barium-doped tetragonal HfO2 (space group P42/nmc) with Ba on 3.12% of its cation sites and compensating vacancies on 1.56% of its O sites, coherent with the (111) plane of the polar phase at +3% biaxial strain, in its own most stable orientation, one SQS supercell (Hf31BaO63) / r²SCAN+rVV10 (remark: the tetragonal cell is distorted, and is tetragonal only on average) / Ba effective coordination number 8.1 / d_mean(Ba), bond length 2.651 angstrom / Hf effective coordination number 6.4 / d_mean(Hf), bond length 2.127 angstrom / O effective coordination number 3.2 / d_mean(O), bond length 2.131 angstrom